Computed values

Crystal & Symmetry & System & Functional & Remark & Result \\
\hline
HfTiSnS6 & R3 & isolated sheet, 2 layers & HSE06+D3(BJ) & doubtful: the cells may differ in a second way, such as a distortion that only some of them made, so their differences needn't come from the stated change & computed electronic band gap 1.3 eV \\
PtAu11Zn4 & R3m & - & HSE06 & doubtful & density of states within about 0.4 eV of the Fermi energy 0.295 states/eV per atom \\
MgHfNiZn & F-43m & - & optB86b-vdW & - & density of states within about 0.4 eV of the Fermi energy 0.534 states/eV per atom \\
MgYSc & P4/nmm & (100) surface, 6.7 Å film & optB88-vdW & doubtful: it includes the strain energy of another functional's geometry & γ_surf 1.2 J/m^2 \\
TiTaMoRu & F-43m & W substituting for Mo, 1 in 8 & HSEsol & - & density of states within about 0.4 eV of the Fermi energy 0.578 states/eV per atom \\
WRh3 & P63/mmc & point defect Sn(W), 1 in 6 & vdW-DF3-opt1 & - & density of states within about 0.4 eV of the Fermi energy 0.720 states/eV per atom \\
Sr3PbTe4 & P4/mmm & (110) surface, 6.6 Å film & HSE06 & - & mean nearest-neighbour (NN) spacing 3.208 angstrom; slab thickness between the outermost nuclei 3.552 angstrom; separation of the closest pair of atoms 3.005 angstrom \\
CaNi4O8 & R-3m & point defect Cu(Ni) (site 1 of 2), 1 in 8 & PBEsol & doubtful & length of lattice vector a 5.666 angstrom; c 16.54 angstrom; average distance from the dopant site to its 6 nearest neighbors 1.996 angstrom; relative change in volume per atom 0.783 % \\